First-principles data

formula & space group & system & method & remark & result \\
\hline
wurtzite GaN & P63mc & Li on Ga's site next to interstitial Li, charge 0, spin 1/2, about Cs symmetry, nucleus: Ga with 4 N at 1.94 to 1.95 Å, 4.37 Å from the atom with the most spin, mean of 2 alike & PBEsol on HSE06 geometries & - & CQ(⁶⁹Ga) 2.97 MHz; local spin population from Voronoi analysis 0.001 electrons \\
β-Ga2O3 & C2/m & In on Ga's site next to S on O's site, charge +1, spin 1/2, on the O site with 3 Ga at a mean 1.91 Å and the Ga site with 6 O at a mean 2.00 Å, about C1 symmetry, nucleus: Ga with 6 O at 1.92 to 2.06 Å, 3.17 Å from the atom with the most spin & HSE06 & this charge is never the stable one & CQ(⁶⁹Ga) 10.4 MHz; η 0.22; local spin population from Voronoi analysis -0.004 electrons; net s-electron spin within the atom's projector augmented-wave sphere -0.002 electrons; spin-up minus spin-down p occupation in the atom's PAW sphere -0.003 electrons \\
sapphire (Al2O3) & - & Ga–H defect pair (Ga_{Al}–H_{i}), charge 0, spin 1/2, about C3 symmetry, nucleus: Ga with 1 H at 1.86 Å and 6 O at 1.93 to 2.05 Å, part of the defect, 1.86 Å from the atom with the most spin & PBEsol on HSE06 geometries & this charge is never the stable one & CQ(⁶⁹Ga) -0.90 MHz; local spin population from Voronoi analysis 0.011 electrons \\
bixbyite In2O3 & - & Ga–Ga defect pair (Ga_{In}–Ga_{In}), charge +1, spin 1/2, on the In site with 6 O at a mean 2.18 Å and the In site with 6 O at a mean 2.19 Å, about C1 symmetry, nucleus: Ga with 5 O at 1.90 to 2.06 Å, part of the defect, 2.75 Å from the atom with the most spin & r2SCAN on HSE06 geometries & the sign means little, as η is near 1 & CQ(⁶⁹Ga) 13.2 MHz \\